DFT results

PtVTiS₆ (Cm, no. 8) by r2SCAN+D3(BJ) => lattice constant a 12.85 Å, unit-cell parameter b 3.396 Å, c-axis lattice parameter 8.033 Å, density ρ 4.817 g/cm3, average nearest-neighbor distance 2.344 Å, cell angle beta (conventional cell) 106.9 °
La4SiGeBr4 (P2/m) by HSE06+D3 => lattice constant a 7.608 Å, unit-cell parameter b 4.398 Å, c-axis lattice parameter 10.42 Å, density ρ 4.792 g/cm3, average nearest-neighbor distance 3.065 Å, cell angle beta (conventional cell) 104.1 °